formula & symmetry & case & theory & result \\
\hline
tetragonal zirconium germanate (ZrGeO$_{4}$) & I-4m2 & biaxial ε$_{∥}$ = +3%, (110) plane & PBE & elastic strain energy 14.19 meV per atom; mean in-plane stress (negative in compression) 5.761 GPa \\
GeSi2P4 & P21/m & +2.4% biaxial strain in the (100) plane, other dimensions held & PBEsol & elastic strain energy 12.04 meV per atom; mean in-plane stress (negative in compression) 3.536 GPa \\
Sr3Ti2SnO9 & P4/mmm & +2.4% uniaxial strain along [100] & MACE-MPA-0 (machine-learned potential) & elastic strain energy 5.312 meV per atom; applied uniaxial stress (σ > 0 for tension) 5.370 GPa \\
argutite (germanium oxide) & - & uniaxial [100] strain of -2% & PBEsol & elastic strain energy 2.280 meV per atom; applied uniaxial stress (σ > 0 for tension) -3.602 GPa \\